The (100) surface of BiSb3Te6 (space group Imm2) (4.3 Å film) was studied in DFT (PBEsol), where its electron work function equals 4.09 eV.

an Al2 C3 Th2(010) slab (space group Pnnm) (17.3 Å film) was studied in optB86b-vdW, where its electron work function equals 3.35 eV.